First-principles data

* MgTi2O5 (space group C2/c), holes: r²SCAN + SOC Seebeck coefficient (1e+18 cm⁻³ doping, 300 K) 691 μV K⁻¹, Seebeck coefficient (1e+19 cm⁻³ doping, 300 K) 493 μV K⁻¹, Seebeck coefficient (1e+20 cm⁻³ doping, 300 K) 299 μV K⁻¹, Seebeck coefficient (1e+21 cm⁻³ doping, 300 K) 138 μV K⁻¹